Cu$_3$Al(001)/NbP(001) stack / r²SCAN+rVV10 (remark: the work of separation and contact potential missed their lab checks) / ideal work of separation 2.20 J m-2 / Φ(Cu$_3$Al) − Φ(NbP) 0.32 eV